Calculated properties

Ge3Si13 [Cm, No. 8], neutral V_{Ge} (next to 3 Ge and 1 Si), 32 atoms per supercell; DFT-PBEsol; average outward relaxation of the first-neighbor shell around the defect: -0.216 Å; max. displacement of host atoms: 0.429 Å
hexagonal La2O2S [P-3m1], neutral H interstitial, 30-atom cell, from the pure elements; DFT (LDA) (remark: doubtful: it includes the strain energy of another functional's geometry); formation energy E_f: 1.73 eV